Simulation summary

Calculations on TiCr2 [Fd-3m] with r2SCAN yield a formation energy of 0.08 eV/atom.